DFT results

- SrRuO3 in Imma: PBEsol+DMFT largest persistent d-electron local moment in the paramagnet 1.207 μ_B, instantaneous d-shell moment (maximum over sites) 1.852 μ_B, effective mass enhancement 2.552